First-principles data

| compound | theory | remark | substitution energy E_sub (Sn from solid α-Sn, Si to solid Si) [eV] |
|---|---|---|---|
| Sn in place of one Si atom 4.4 Å below the Si-terminated tetragonal WSi2(112) surface | BEEF-vdW on rescaled rev-vdW-DF2 geometries | the same calculation in rev-vdW-DF2 missed its lab check on pure metals | 2.22 |